* CsSc₅S₈ (C2/m): r2SCAN shifted to the HSE06 gap theoretical absorption onset relative to the band gap 0.43 eV, energy at which direct absorption first reaches 10 per micrometre 3.37 eV, optical absorption coefficient for vertical transitions at a wavelength of 589 nm 0.00 per μm, maximum theoretical PV efficiency for a 0.5-micrometer-thick absorber (direct absorption only) 4.3 %
* Rb5N2I4 (P2/m): r2SCAN+rVV10 shifted to the HSE06 gap theoretical absorption onset relative to the band gap 1.16 eV, energy at which direct absorption first reaches 10 per micrometre 5.86 eV, optical absorption coefficient for vertical transitions at a wavelength of 589 nm 0.051 per μm, maximum theoretical PV efficiency for a 0.5-micrometer-thick absorber (direct absorption only) 5.2 %
* K₂PuBr₄Cl₂ (C2/m): r2SCAN+rVV10 shifted to the HSE06 gap theoretical absorption onset relative to the band gap 0.12 eV, energy at which direct absorption first reaches 10 per micrometre 3.62 eV, optical absorption coefficient for vertical transitions at a wavelength of 589 nm 0.00 per μm, maximum theoretical PV efficiency for a 0.5-micrometer-thick absorber (direct absorption only) 11.5 %
* Ba₂LaZnSe₅ (Cmc2₁): r2SCAN+rVV10 shifted to the HSE06 gap theoretical absorption onset relative to the band gap 0.16 eV, energy at which direct absorption first reaches 10 per micrometre 1.57 eV, maximum theoretical PV efficiency for a 0.5-micrometer-thick absorber (direct absorption only) 26.4 %
* Bi₃PS₃ (P2₁/m): r2SCAN+rVV10 shifted to the HSE06 gap theoretical absorption onset relative to the band gap 0.13 eV, energy at which direct absorption first reaches 10 per micrometre 1.28 eV, optical absorption coefficient for vertical transitions at a wavelength of 589 nm 66 per μm, maximum theoretical PV efficiency for a 0.5-micrometer-thick absorber (direct absorption only) 24.8 %
* CuMn₅(PO₄)₄ (P2₁): r2SCAN+U shifted to the HSE06 gap theoretical absorption onset relative to the band gap 0.18 eV, energy at which direct absorption first reaches 10 per micrometre 6.92 eV, optical absorption coefficient for vertical transitions at a wavelength of 589 nm 0.00 per μm, maximum theoretical PV efficiency for a 0.5-micrometer-thick absorber (direct absorption only) 15.5 %
* SrYAuSe3 (P21/m): r2SCAN+rVV10 shifted to the HSE06 gap theoretical absorption onset relative to the band gap 0.03 eV, energy at which direct absorption first reaches 10 per micrometre 2.98 eV, optical absorption coefficient for vertical transitions at a wavelength of 589 nm 5.7 per μm, maximum theoretical PV efficiency for a 0.5-micrometer-thick absorber (direct absorption only) 24.0 %
* Rb3Y2PuSe6 (C2/m): r2SCAN+rVV10 shifted to the HSE06 gap theoretical absorption onset relative to the band gap 0.74 eV, energy at which direct absorption first reaches 10 per micrometre 4.18 eV, optical absorption coefficient for vertical transitions at a wavelength of 589 nm 0.00 per μm, maximum theoretical PV efficiency for a 0.5-micrometer-thick absorber (direct absorption only) 2.9 %